Simulation summary

MnBiVO5 (P1, triclinic), Ag_Mn, 1/4 substitution by PBEsol → substitutional energy 2.0 eV
Hf2Ti3Al2C3 (R-3m), Sc substituting for Ti (3-fold site), 1 in 12 by PBEsol → DOS near EF (about ±0.4 eV) 0.354 states/eV per atom
trirutile ZnTa2O6, Ge_O (site 1 of 2), 1/24 substitution by r²SCAN+D3(BJ) → substitutional energy 8.7 eV
Ti4P3 (I-43d) by r²SCAN+SOC → DOS near EF (about ±0.4 eV) 0.664 states/eV per atom